DFT results

We ran HSE06 on MoV3C4 in Pmm2 and found that its density of states within about 0.2 eV of the Fermi level is 0.449 states/eV per atom. We ran PBEsol on BaNiZn in #194 and found that its calculated band gap is 0.0 eV. We ran r²SCAN on CdZn₂S₃ in #9 (external pressure of 8 GPa) and found that its lowest optical phonon at the zone centre (negative if imaginary) is 43.89 cm⁻¹, its mean electronic relative permittivity is 5.506 and its long-wavelength refractive index (mean over directions) is 2.346. When Zn6S2TeSe3 in P1 (+1.5% uniaxial strain along [001]) is calculated with r²SCAN, the lowest optical phonon at the zone centre (negative if imaginary) is 56.77 cm⁻¹, the mean electronic relative permittivity is 6.381 and the long-wavelength refractive index (mean over directions) is 2.526.